{"formula": "triclinic BeCu15B16PSe31", "sg": "P1, triclinic", "xc": "r2SCANh", "theoretical electronic band gap [eV]": 2.2}
{"formula": "monoclinic HgCs2SiTe4", "sg": "P2/c, monoclinic", "xc": "DFT-HSE06", "theoretical electronic band gap [eV]": 1.8}
{"formula": "orthorhombic Mg3K2Cs2F10", "sg": "Cmce, orthorhombic", "xc": "DFT-HSE06", "theoretical electronic band gap [eV]": 8.5}
{"formula": "monoclinic Cu2Mg3", "sg": "C2/m, monoclinic", "xc": "DFT (LDA)", "theoretical electronic band gap [eV]": 0.0}
{"formula": "orthorhombic AlZnSbTe", "sg": "Pmn21, orthorhombic", "xc": "r2SCAN+rVV10", "theoretical electronic band gap [eV]": 1.8}
{"formula": "ScSCl", "sg": "Pmmn", "xc": "DFT-HSE06", "theoretical electronic band gap [eV]": 3.1}
{"formula": "orthorhombic Y2Te3O12", "sg": "Pbcn, orthorhombic", "xc": "DFT-HSE06", "theoretical electronic band gap [eV]": 5.0}
{"formula": "tetragonal ordered Ba0.5Ca0.5H2", "sg": "P4/nmm, tetragonal", "case": "start: r²SCAN", "xc": "GW (G₀W₀@r2SCAN)", "theoretical electronic band gap [eV]": 3.6}
{"formula": "monoclinic ReCoO4", "sg": "C2/m, monoclinic", "xc": "DFT-HSE06", "theoretical electronic band gap [eV]": 1.9}
{"formula": "monoclinic AlCuLiBS4", "sg": "Pc, monoclinic", "xc": "DD-RSH-CAM with spin-orbit coupling", "theoretical electronic band gap [eV]": 4.4}
{"formula": "HgTe", "sg": "Pnma", "xc": "G0W0 with spin-orbit coupling", "theoretical electronic band gap [eV]": 0.9, "experiment": "HgTe (phase not stated): band gap 0.0 eV (zero-gap material)"}
{"formula": "cubic Mo3Zn2Tl2O12", "sg": "P213, cubic", "xc": "DFT-HSE06", "theoretical electronic band gap [eV]": 5.1}